Calculated properties

compound, symmetry, measured, method, result
C8H5CrNO3, P2_1/c, -, r2SCAN+rVV10 shifted to the HSE06 gap, refractive index at 589 nm (at 52° from c) 1.96; refractive index at 589 nm (along b) 2.03; refractive index at 589 nm (at 30° from a) 2.06
beta-sodium ferrite, -, -, r2SCAN+U shifted to the HSE06 gap, refractive index at 589 nm (along a) 1.90; refractive index at 589 nm (along b) 1.87; refractive index at 589 nm (along c) 1.88
InGaO3, R-3, -, r2SCAN shifted to the HSE06 gap, refractive index at 589 nm (across c) 2.03; refractive index at 589 nm (along c) 2.01
PdCrF6, R-3, -, r2SCAN+U shifted to the HSE06 gap, refractive index at 589 nm (across c) 2.15; refractive index at 589 nm (along c) 2.24
Ca2InTaO6, P21/c, -, r2SCAN shifted to the HSE06 gap, refractive index at 589 nm (at 13° from c) 2.00; refractive index at 589 nm (at 21° from a) 2.02; refractive index at 589 nm (along b) 2.02
Li3Co2H9, P6_3/mmc, -, r2SCAN shifted to the HSE06 gap, refractive index at 589 nm (across c) 2.00; refractive index at 589 nm (along c) 2.16
RbCo2RhCl8, R-3, -, r2SCAN+U+rVV10 shifted to the HSE06 gap, refractive index at 589 nm (across c) 2.06; refractive index at 589 nm (along c) 2.07
Ca4ZrTi3Ge4O20, P-1, -, r2SCAN shifted to the HSE06 gap, refractive index at 589 nm (at 30° from a) 1.93; refractive index at 589 nm (at 58° from c) 1.95; refractive index at 589 nm (at 33° from b) 2.09
Te6O11Cl2, Cmcm, -, r2SCAN+rVV10 shifted to the HSE06 gap, refractive index at 589 nm (along a) 2.30; refractive index at 589 nm (along b) 2.36; refractive index at 589 nm (along c) 2.26
LiCa2ReN4, P2_1/m, -, r2SCAN shifted to the HSE06 gap, refractive index at 589 nm (along b) 2.49; refractive index at 589 nm (at 3° from c) 2.52; refractive index at 589 nm (nearly perpendicular to the bc plane) 2.59
NaCuF4, P21/c, -, r2SCAN shifted to the HSE06 gap, refractive index at 589 nm (at 32° from c) 1.52; refractive index at 589 nm (along b) 1.80; refractive index at 589 nm (at 46° from a) 1.80
BaYCuTeS2, Cmcm, -, r2SCAN+rVV10 shifted to the HSE06 gap, refractive index at 589 nm (along a) 2.76; refractive index at 589 nm (along b) 2.67; refractive index at 589 nm (along c) 2.78
Ag2Cr2GeS6, C2/m, -, r2SCAN shifted to the HSE06 gap, refractive index at 589 nm (nearly perpendicular to the ab plane) 2.87; refractive index at 589 nm (along b) 3.10; refractive index at 589 nm (at 3° from a) 3.18
Na2DyBiS4, P2/m, -, r2SCAN shifted to the HSE06 gap, refractive index at 589 nm (nearly perpendicular to the ab plane) 2.56; refractive index at 589 nm (at 5° from a) 2.81; refractive index at 589 nm (along b) 2.81
SrCuScTeSe2, Cmcm, -, r2SCAN+rVV10 shifted to the HSE06 gap, refractive index at 589 nm (along a) 3.21; refractive index at 589 nm (along b) 3.04; refractive index at 589 nm (along c) 3.75
BiTeBr, P3m1, -, r2SCAN+rVV10 shifted to the HSE06 gap, refractive index at 589 nm (across c) 4.00; refractive index at 589 nm (along c) 3.45
sinhalite (MgAlBO4), -, "refractive index 1.68 (sinhalite, at 589 nm, mean index), refractive index 1.685 (sinhalite, single crystal, at 589 nm, mean over directions)", r2SCAN shifted to the HSE06 gap, refractive index at 589 nm (along a) 1.66; refractive index at 589 nm (along b) 1.67; refractive index at 589 nm (along c) 1.67
KNa2AgO2, Pnnm, -, r2SCAN shifted to the HSE06 gap, refractive index at 589 nm (along a) 1.92; refractive index at 589 nm (along b) 1.95; refractive index at 589 nm (along c) 1.86
TlScSiS4, P21/m, -, r2SCAN shifted to the HSE06 gap, refractive index at 589 nm (at 36° from a) 2.53; refractive index at 589 nm (along b) 2.54; refractive index at 589 nm (at 17° from c) 2.63
Li4RhNbO6, C2, -, r2SCAN shifted to the HSE06 gap, refractive index at 589 nm (perpendicular to the ab plane) 2.11; refractive index at 589 nm (along b) 2.30; refractive index at 589 nm (along a) 2.31
C2HN3, Cmc2_1, -, r2SCAN shifted to the HSE06 gap, refractive index at 589 nm (along a) 2.07; refractive index at 589 nm (along b) 2.13; refractive index at 589 nm (along c) 2.07
BiInS2, R3m, -, r2SCAN shifted to the HSE06 gap + SOC, refractive index at 589 nm (across c) 4.11; refractive index at 589 nm (along c) 3.90
K2HoYSe4, P2/m, -, r2SCAN+rVV10 shifted to the HSE06 gap, refractive index at 589 nm (perpendicular to the ab plane) 2.30; refractive index at 589 nm (along b) 2.47; refractive index at 589 nm (along a) 2.47
Al16Si2B6O37, C2/m, -, r2SCAN shifted to the HSE06 gap, refractive index at 589 nm (at 8° from a) 1.60; refractive index at 589 nm (nearly perpendicular to the ab plane) 1.61; refractive index at 589 nm (along b) 1.62
Bi2Pd(SeO3)4, P2_1/c, -, r2SCAN shifted to the HSE06 gap, refractive index at 589 nm (perpendicular to the bc plane) 2.01; refractive index at 589 nm (along b) 2.02; refractive index at 589 nm (along c) 2.10
Mg30NbVO32, P4/mmm, -, r2SCAN+U shifted to the HSE06 gap, refractive index at 589 nm (across c) 1.77; refractive index at 589 nm (along c) 1.76
PbCrPaO6, P312, -, r2SCAN shifted to the HSE06 gap, refractive index at 589 nm (across c) 2.32; refractive index at 589 nm (along c) 2.21
K3Mn2PaSe6, C2/m, -, r2SCAN+rVV10 shifted to the HSE06 gap, refractive index at 589 nm (perpendicular to the ab plane) 2.34; refractive index at 589 nm (along b) 2.71; refractive index at 589 nm (along a) 2.71
Rb2MoOF5, I4mm, -, r2SCAN+U shifted to the HSE06 gap, refractive index at 589 nm (across c) 1.53; refractive index at 589 nm (along c) 1.70
Cu2ScO4, C2/c, -, r2SCAN shifted to the HSE06 gap, refractive index at 589 nm (at 23° from a) 3.32; refractive index at 589 nm (at 20° from c) 3.79; refractive index at 589 nm (along b) 4.37
NaFe2O3, P2_1/m, -, r2SCAN+U shifted to the HSE06 gap, refractive index at 589 nm (nearly perpendicular to the ab plane) 2.15; refractive index at 589 nm (at 4° from a) 2.34; refractive index at 589 nm (along b) 2.37
CsNa2Y2(BO3)(PO4)2, Cmcm, -, r2SCAN shifted to the HSE06 gap, refractive index at 589 nm (along a) 1.62; refractive index at 589 nm (along b) 1.64; refractive index at 589 nm (along c) 1.64